HfCu (P4/nmm) by PBEsol => calculated VBM–CBM gap 0.0 eV
Mn2As2O7 (C2) by r²SCAN => G-modulus 42 GPa, Young's modulus (Y) 112 GPa
Ta4GeC2Sb2 (0001) (P-6m2) by the study of adsorption in HSE06+D4 (starting from r2SCAN's structures) => O adsorption energy (HSE06+D4) 1.39 eV
Co3Ir7 (C2/m) by r²SCAN => G-modulus 173 GPa, Young's modulus (Y) 435 GPa
Mg6Zn7GaTe7Se7 (R3) by HSEsol => V/N 27 A^3/atom
LiCuAl (P3m1) by r2SCAN, Reuss's bound at 300 K => Reuss bulk modulus KR at 300 K (r2SCAN) 74.1 GPa
Hf4Te9 (R-3m) by r2SCAN+rVV10 => net magnetization 0.0 Bohr magnetons per atom
IrCu (P63/mmc) by r²SCAN => calculated VBM–CBM gap 0.0 eV
monoclinic AlNbO4 by DD-r2SCANH with spin-orbit coupling => calculated VBM–CBM gap 6.3 eV
HfTa3 (Fm-3m), (310) surface by r2SCAN+rVV10 => work function Φ 3.8 eV
BaMg2Al2N4 (P4/m) by r²SCAN => calculated density 4.25 g/cm³, cohesive energy 4.74 eV/atom
AlTiN2 (P4/mmm), (001) surface by r²SCAN (remark: on the AlN side of (001), O next to Al, H to N) => final-state energy for H2O dissociation onto adjacent sites (r2SCAN) -1.20 eV
Zr6Ga2C3Bi2 (P-3m1) by r2SCAN+rVV10 => net magnetization 0.0 Bohr magnetons per atom
CsCuAl2Te4 (Ima2) by r2SCAN+rVV10 => bulk elastic modulus 15 GPa
SrIr2BeB (P4/mmm) by PBEsol => formation enthalpy -0.5 eV/atom
Fe6GaGe (Fm-3m) by r²SCAN => G-modulus 70 GPa, Young's modulus (Y) 182 GPa
TlAlW2O8 (P-3m1) by HSE06 => calculated min. direct gap 5.94 eV, calculated electronic band gap Eg with SOC included 5.73 eV
Zr4Te9 (R-3m) by r2SCAN+rVV10 => calculated density 6.21 g/cm³, signed distance to the hull of all other phases (positive above) 86 meV per atom, cohesive energy 4.47 eV/atom, density of states at the Fermi energy 0.32 per eV per atom
epsilon-Cu3Sb by r²SCAN => V/N 15 A^3/atom
Mg3W4O16 (P1) by r2SCAN+U => V/N 12 A^3/atom
Ta2Mo2O11 (R-3m), (0001) surface by band alignment in G0W0 (on r2SCAN's bands) => G₀W₀ ionisation potential (IP) 9.96 eV, G0W0 electron affinity of the most stable surface 5.40 eV
ordered CdTe0.8S0.2 (R3m) by r2SCAN+rVV10 => calculated density 5.62 g/cm³, signed distance to the hull of all other phases (positive above) 32 meV per atom, cohesive energy 2.50 eV/atom
Sr3BN3 (1 1 0) (P4/mmm) by r2SCAN+rVV10 => ionisation energy 2.4 eV
HoScRe3Os (10-11) (P63mc) by r²SCAN => surface energy 2.6 J/m²
Er4Ir3Pt9 (Pm-3m) by r²SCAN => V/N 17 A^3/atom
LiGaSn2O6 (Pnn2) by r2SCAN+rVV10 => conduction-band effective mass 0.31 m0
Ti2TcFe (Fm-3m) by r²SCAN => bulk elastic modulus 170 GPa
Cu4HfW3O16 (P1) by r²SCAN (remark: the magnetic order is undecided) => maximum local magnetic moment 0.96 μB, magnetic polarization J 0.00 T, FM stabilisation energy against the most favourable competing order -5.1 meV per magnetic atom
BeMoN2 (R3m) by r²SCAN => G-modulus 187 GPa, Young's modulus (Y) 462 GPa
Sm4RhSn4 (0 1 1) (Pnma) by r²SCAN => work function Φ 3.1 eV
orthorhombic CaBi2Ta2O9 by r²SCAN => net magnetization 0.0 Bohr magnetons per atom
ordered Ba1.5Sr0.5C3 (Pm) by r2SCAN+rVV10 => net magnetization 0.0 Bohr magnetons per atom